[r²SCAN] Zn4SnSSe4 [No. 160]: N(E) within ~0.2 eV of E_F = 0.118 states/eV per atom
[rMS-RPBEl] TiTaAgAl [No. 47]: N(E) within ~0.2 eV of E_F = 0.827 states/eV per atom, mean Fermi speed = 3.715 10⁵ m/s
[r²SCAN] NiAu4In [No. 123] (remark: doubtful): N(E) within ~0.2 eV of E_F = 0.454 states/eV per atom
[r²SCAN+SOC] Y3AsTe2 [No. 164], +0.75% (0001) biaxial strain: N(E) within ~0.2 eV of E_F = 0.444 states/eV per atom, strain-induced change in total energy = 1.013 meV/atom, average in-plane stress (tensile positive) = 0.746 GPa
[r²SCAN+rVV10] MnPd2Cu [Fm-3m]: N(E) within ~0.2 eV of E_F = 0.204 states/eV per atom, mean Fermi speed = 8.578 10⁵ m/s, near-E_F spin polarization = -5.25 %, maximum local spin moment = 4.194 μB
[r²SCAN+SOC] Ba2Mn2FeCoP4 [No. 21], under an applied pressure of 6 GPa: N(E) within ~0.2 eV of E_F = 0.636 states/eV per atom
[TASK] MnTlSn [No. 107]: N(E) within ~0.2 eV of E_F = 0.556 states/eV per atom, mean Fermi speed = 7.250 10⁵ m/s, near-E_F spin polarization = -24.99 %, maximum local spin moment = 4.167 μB
[HSE06] AgCu5 [P4/mmm]: N(E) within ~0.2 eV of E_F = 0.233 states/eV per atom
[HSE06] Pb5Si3 [No. 6]: N(E) within ~0.2 eV of E_F = 0.107 states/eV per atom
[HSE06] Pd2AgGa2 [No. 164]: N(E) within ~0.2 eV of E_F = 0.275 states/eV per atom
[HSE12s] Re2FeSn3 [No. 65], at the lattice parameters of Mn2FeSn3: N(E) within ~0.2 eV of E_F = 0.414 states/eV per atom, near-E_F spin polarization = 8.61 %, maximum local spin moment = 3.476 μB
[r²SCAN] Y4AgAl3 [No. 47]: N(E) within ~0.2 eV of E_F = 0.583 states/eV per atom
[r²SCAN] ScAgSn [No. 187], at the lattice parameters of ScAgGa: N(E) within ~0.2 eV of E_F = 0.490 states/eV per atom, mean Fermi speed = 5.175 10⁵ m/s, directionally averaged bare plasma frequency = 4.636 eV, ħω_p,ab = 4.069 eV, bare c-axis plasma frequency ω_p,c = 5.601 eV, directionally averaged resistivity–mean free path product = 13.91 10⁻¹⁶ Ω m²
[HSE06] HfPtPdZn [I-4m2]: N(E) within ~0.2 eV of E_F = 0.171 states/eV per atom, mean Fermi speed = 3.322 10⁵ m/s, VRH shear modulus G = 56.00 GPa, Young's modulus (Voigt–Reuss–Hill average) = 152.0 GPa, C11 = 199.3 GPa, C12 = 159.5 GPa
[AM05] TiV2MoSe6 [R3] (remark: doubtful): N(E) within ~0.2 eV of E_F = 0.662 states/eV per atom, near-E_F spin polarization = 45.13 %, maximum local spin moment = 1.733 μB
[r²SCAN] WSi2C3 [No. 44]: N(E) within ~0.2 eV of E_F = 0.374 states/eV per atom
[LDA] Mg6InAl [No. 38] (remark: doubtful): N(E) within ~0.2 eV of E_F = 0.472 states/eV per atom
[MS-B86bl] Ta2TiWC2 [No. 156]: N(E) within ~0.2 eV of E_F = 0.211 states/eV per atom
[AM05] ScTiFe4 [No. 216] (remark: doubtful): N(E) within ~0.2 eV of E_F = 0.714 states/eV per atom, near-E_F spin polarization = 14.38 %, maximum local spin moment = 1.989 μB
[WC] Pt3CuAl2 [No. 156], at the lattice parameters of Ag3CuAl2: N(E) within ~0.2 eV of E_F = 0.524 states/eV per atom
[HSE06] La3YSb4 [No. 65]: N(E) within ~0.2 eV of E_F = 0.078 states/eV per atom, VRH shear modulus G = 34.49 GPa, Young's modulus (Voigt–Reuss–Hill average) = 86.27 GPa, VRH Poisson's ratio = 0.251, longitudinal acoustic velocity (polycrystalline average) = 4.108 km/s, speed of sound (shear waves, polycrystal) = 2.370 km/s
[HSE06] FeNi2Te4 [No. 12]: N(E) within ~0.2 eV of E_F = 0.346 states/eV per atom
[r²SCAN+D3(BJ)-ATM] Ca2Pd2Cd [No. 71]: N(E) within ~0.2 eV of E_F = 0.389 states/eV per atom
[vdW-DF3-opt1] Ti2MoRu [No. 225]: N(E) within ~0.2 eV of E_F = 0.957 states/eV per atom, mean Fermi speed = 4.806 10⁵ m/s
[vdW-DF2] B27 titanium monosilicide: N(E) within ~0.2 eV of E_F = 0.356 states/eV per atom
[r²SCAN] tetragonal molybdenum monoboride, -0.8% (100) biaxial strain: N(E) within ~0.2 eV of E_F = 0.317 states/eV per atom, strain-induced change in total energy = 2.722 meV/atom, average in-plane stress (tensile positive) = -5.279 GPa
[vdW-DF3-opt2] HgZnPb2Bi4 [No. 82]: N(E) within ~0.2 eV of E_F = 0.254 states/eV per atom
[r²SCAN] CaPdIn5 [No. 123]: N(E) within ~0.2 eV of E_F = 0.344 states/eV per atom
[LDA] TiAgAl5 [No. 123]: N(E) within ~0.2 eV of E_F = 0.401 states/eV per atom
[BEEF-vdW] ZrRuNiIn [No. 216]: N(E) within ~0.2 eV of E_F = 0.771 states/eV per atom, mean Fermi speed = 3.473 10⁵ m/s
[r²SCAN+SOC] Au2Cu2SnSb [No. 107], -2% (001) biaxial strain: N(E) within ~0.2 eV of E_F = 0.311 states/eV per atom
[PBEsol] MnRu3Ga2 [No. 164], at the lattice parameters of MnNi3Ga2: N(E) within ~0.2 eV of E_F = 0.512 states/eV per atom, near-E_F spin polarization = 12.30 %, maximum local spin moment = 2.365 μB